DFT results

| Crystal | Space group | Theory | V/N [Å3/atom] |
|---|---|---|---|
| HfZrIr intermetallic | #62 | r2SCAN | 20.2 |